Calculated properties

With optB88-vdW//rev-vdW-DF2, we obtain for AlCl2(ads) on NiAl(110) with Al/Ni termination (remark: the same calculation in rev-vdW-DF2 missed its lab check) an energy of formation from Al(s), HCl(g) and H2(g) of -3.60 eV. Calculations on gas-phase SiO2 fragmenting into SiO and atomic oxygen with CCSD(T)//ωB97X-D3(BJ) (remark: not checked against measurements) yield a bond dissociation energy at 0 K of 4.34 eV. Calculations on a Ga self-interstitial (Ga_i) in monoclinic IGZO [P2/m] (Ga and Zn ordered in rows, charge +2, spin 1/2, about Cs symmetry, nucleus: O with 1 Ga at 2.00 Å and 3 In at 2.12 to 2.21 Å, 2.12 Å from the atom with the most spin) with r2SCAN on HSE06 geometries (remark: this charge is never the stable one) yield a C_Q(¹⁷O) of -1.61 MHz and a spin density integrated over the atom's Voronoi cell of 0.060 electrons. With rev-vdW-DF2, we obtain for a single SnS2 sheet on a polar monolayer Ga2Se3 substrate of the α-In2Se3 structure type (1×1/1×1 stacking, polar layer strained to match, polarization pointing toward SnS2 on its tetrahedral side) (remark: not checked against measurements; rough, as the gap is nearly or fully closed) an interlayer cohesive energy of 18.26 meV/Å² and a vertical separation between the closest atomic planes of neighboring layers of 3.060 Å. Calculations on H2O adsorbed on a full inhibitor layer of (diethylamino)trimethylsilane (bound by SiMe3(NEt2) + H* → SiC3H9* + C4H11N; 2.5 per nm²) on non-crystalline HfO2 with 6.7 surface OH groups per square nanometer (supercell area of 1.19 nm²) with r2SCAN+rVV10 (remark: one patch of a glass that a learned potential made) yield a shift in the slab cell's dipole moment caused by adsorption (positive end towards vacuum counted as positive) of 0.00 e Å, a zero-point vibrational energy correction to E_ads of 0.09 eV and an adsorption entropy ΔS_ads at 250 °C and 1 bar, harmonic approximation of -142 J/(mol K). Calculations on the gas-phase reaction Ti(C5Me5)(OiPr)3 → Ti(C5Me5)(OH)(OiPr)2 + propene with ωB97M-V//PBE0-D3(BJ) (remark: not checked against measurements) yield a ΔrH(298 K) of 74.9 kJ/mol, a ΔG (298 K, 1 bar) of 20 kJ/mol, a ΔG (500 K, 1 bar) of -21 kJ/mol and a ΔG (700 K, 1 bar) of -62 kJ/mol. Calculations on the gas-phase dissociation SiMe3(OPh) → SiMe2(OPh) + CH3 with r2SCAN-D4//ωB97X-D3(BJ) (remark: not checked against measurements) yield a bond dissociation energy at 0 K of 3.66 eV. Calculations on the reaction Ru(PhEt)(Et-chd) → Ru(PhEt)* + Et-chd* (Ru(PhEt)(Et-chd) = (1-ethyl-1,4-cyclohexadiene)(ethylbenzene)ruthenium) at a full inhibitor layer of acetylacetone (enol) (bound by Hacac → C5H7O2* + ½ H2; 2.5 per nm²), less one molecule per cell, on clean (0001) facet of Ru (supercell area of 1.57 nm²) with rev-vdW-DF2//r2SCAN+rVV10 (remark: not checked against measurements; a spectator ligand has slipped on or left its metal; the inhibitors move aside, over an unknown barrier) yield a reaction energy to the adsorbed products, relative to the separated reactants of -0.79 eV.